DFT results

formula; functional; result
pseudomorphic W on single-layer WSe2; r2SCAN+rVV10; "algebraically smaller principal coherency strain vs the film's own bcc (110) (tensile positive, compressive negative) 4.4 %; ε_max, principal misfit strain referenced to the film's own bcc (110) (tensile positive) 27.8 %; coherency strain relative to fcc (111) with the same volume per atom (tensile positive) 17.1 %"
pseudomorphic Mo/TiN(111) with 1.0 ML of O substituting for the next N layer; r2SCAN+rVV10; "algebraically smaller principal coherency strain vs the film's own bcc (110) (tensile positive, compressive negative) -5.0 %; ε_max, principal misfit strain referenced to the film's own bcc (110) (tensile positive) 16.4 %; coherency strain relative to fcc (111) with the same volume per atom (tensile positive) 6.7 %"
pseudomorphic Mo on monolayer WSe2; r2SCAN+rVV10; "algebraically smaller principal coherency strain vs the film's own bcc (110) (tensile positive, compressive negative) 5.0 %; ε_max, principal misfit strain referenced to the film's own bcc (110) (tensile positive) 28.6 %; coherency strain relative to fcc (111) with the same volume per atom (tensile positive) 17.8 %"
pseudomorphic Os/Fe(110); r2SCAN+rVV10; "lower principal misfit strain (positive if stretched) (against its own hcp (0001)) -14.6 %; higher principal misfit strain (positive if stretched) (against its own hcp (0001)) 4.5 %; pseudomorphic biaxial strain against a bcc (110) layer at unchanged atomic volume (positive if stretched) -5.8 %"